DFT results

DFT-PBEsol run on YNbS4 (space group C2/c) (remark: doubtful: the gap is so narrow that the bands may be inverted) finished: m_h* (harmonic average over directions) = 0.388 m0
DFT-PBEsol run on CsScS2O8 (space group P-3m1, #164) (remark: doubtful) finished: m_h* (harmonic average over directions) = 3.052 m0
optB88-vdW run on AuNO3 (space group R-3c, #167) finished: m_h* (harmonic average over directions) = 1.424 m0
DFT-HSE06 run on ZrSi4C5 (space group P3m1, #156) (remark: doubtful) finished: m_h* (harmonic average over directions) = 0.659 m0